RPBE on r²SCAN geometries predicts that Ir_i in amorphous Ni50Ta50 (relaxed from the largest voids, mean over sites) (remark: the same calculation in r2SCAN missed its lab check; a learned potential made the glass; single hops understate the barrier to diffusion) has a lowest barrier for a single hop of 1.50 eV. transition-state theory on ωB97M-V//r²SCAN+rVV10 predicts that the reaction O-H* + Hf(NMe2)4 → O-Hf(NMe2)3* + HNMe2 (Hf(NMe2)4 = tetrakis(dimethylamido)hafnium) at a full inhibitor layer of bis(dimethylamino)dimethylsilane (bound by SiMe2(NMe2)2 + H* → SiC4H12N* + C2H7N; 2.1 per nm²) on amorphous SiO2 with 4.1 OH per nm² (1.45 nm² cell, gas at 10 Pa) (remark: not checked against measurements; one patch of a glass that a learned potential made; the slab has a lower form; with estimated vibrations) has a base-10 logarithm of the per-site net rate in s⁻¹ at 150 °C, assuming no competing reactions of -0.1, a base-10 logarithm of the per-site net rate in s⁻¹ at 250 °C, assuming no competing reactions of -0.9 and a base-10 logarithm of the per-site net rate in s⁻¹ at 350 °C, assuming no competing reactions of -1.4.